Simulation summary

| Crystal | System | Theory | Remark | Mean initial-state O 1s binding-energy shift (of the 4 bonded to 2 Ga and 1 Zn, relative to the mean of all) [eV] | Mean initial-state O 1s binding-energy shift (of the 3 bonded to 1 Ga and 2 Zn, relative to the mean of all) [eV] | Mean initial-state O 1s binding-energy shift (of the 4 bonded to 1 Ga and 3 Zn, relative to the mean of all) [eV] | Mean initial-state O 1s binding-energy shift (of the 3 bonded to 2 In and 1 Ga, relative to the mean of all) [eV] | Mean initial-state O 1s binding-energy shift (of the 3 bonded to 2 In and 2 Ga, relative to the mean of all) [eV] | Mean initial-state O 1s binding-energy shift (of the 16 bonded to 2 In, 1 Ga and 1 Zn, relative to the mean of all) [eV] |
|---|---|---|---|---|---|---|---|---|---|
| a-InGaZnO$_{4}$ model prepared by cooling at 3 K/ps | 96 O atoms, undefected host, quenched structure no. 8 | DFT (r2SCAN) | not checked against measurements; a learned potential made the glass | 0.17 | -0.07 | -0.22 | 0.11 | -0.16 | 0.18 |